Computed values

## Cu in Fm-3m, K migration by the vacancy mechanism, on Cu's site, paired with a vacancy of Cu
r²SCAN results
Bader charge of K in the lowest-energy configuration: 0.60 e
m_K, lowest-energy state: 0 μB
relaxation volume in the lowest-energy state: 12.7 Å³
shortest K-Cu distance in the lowest-energy state: 2.54 Å

## Cl elimination, SiCl3OCH(CH2N(CH3)2)(CH3)* → SiCl2OCH(CH2N(CH3)2)(CH3)* + Cl*, on Ni/Si-terminated NiSi(010) (b < a < c axis convention)
r2SCAN+rVV10//rev-vdW-DF2 results
remark: the same calculation in rev-vdW-DF2 missed its lab check; the surface itself rearranges; it probably has a faster way to split; DFT didn't follow the whole path
activation energy from the adsorbed reactant: 0.70 eV
transition-state energy relative to the gas-phase reactant: -0.95 eV

## Ge(100)-(2×1), with one Cl on each dimer atom, after replacing 3.1 Cl per nm² by F, reaction Cl(surface) + HF(g) → F(surface) + HCl(g), 1.28 nm² cell
HSE06//r2SCAN+rVV10 results
remark: r2SCAN+rVV10 missed its lab check on metals
average reaction energy from zero to this coverage: 0.33 eV
average reaction energy from 1.6 per nm² to this coverage: 0.33 eV

## cubic W in No. 223, chlorine in an interstitial position (Cl_i), lowest-energy site, Cl coordinated by 5 W
r²SCAN results
remark: rough, from a coarse k-mesh
relaxation volume: 16.3 Å³

## O-vacancy defect near the interface of an amorphous Y2O3 film on amorphous SiO2, site with 1 Si and 3 Y neighbors in amorphous Y2O3, 0.7 Å away from interface 1, electron chemical potential at the a-Y2O3 VBM, with respect to O2 molecules
r²SCAN results
remark: one site in one model; not checked against measurements
defect formation energy E_f for q = 0: 6.21 eV

## AlN(10-10), with one NH2 on each top Al and one H on each top N, band of the C-C stretch of CH3 bonded to C (mixed with the rock of CH3 bonded to C; the higher in wavenumber of 2 such; 2 modes per cell) at the reacting site after the step N-H* + Hf(NEtMe)4 → N-Hf(NEtMe)3* + HNEtMe, 0.9 nm² cell
r2SCAN+rVV10 results
remark: noisy force constants; the product may have lower forms
intensity-weighted band centre (harmonic): 1057 1/cm

## α-cristobalite SiO2(101) with 4.9 single silanols per nm², reaction O-W(NtBu)2(NMe2)* → O-WH(NtBu)2* + MeN=CH2 (β-hydride elimination; following O-H* + W(NtBu)2(NMe2)2 → O-W(NtBu)2(NMe2)* + HNMe2; the grafted W is bonded to one O of the surface), 1.63 nm² cell
r2SCAN+rVV10 results
zero-point correction to the activation barrier: -0.13 eV
ZPE correction to the reaction energy, to the separated products: -0.18 eV

## amorphous multicomponent oxide with In, Ga and Zn cations in a mole ratio of 2:3:1, O atom (of a hydroxyl; neighbours In at 2.20 Å (which has 6 O), In at 2.22 Å (6 O); H at 0.974 Å; 0.97 Å from the defect) at interstitial H (charge +1; as a hydroxyl; nearest metals Ga at 2.6 Å, In at 2.7 Å, In at 2.7 Å, Zn at 3.2 Å and Ga at 3.2 Å), 1 eV broadening applied, energy calibrant: measured ZnO peak
r2SCAN with a full core hole results
remark: not checked against measurements; a learned potential made the glass; includes a lasting rearrangement of the glass
O K-edge absorption intensity at the top of peak 1 of 2 (as a cross section): 1.33 Mb
maximum cross-section σ_max of O K-edge absorption peak 2 of 2: 1.12 Mb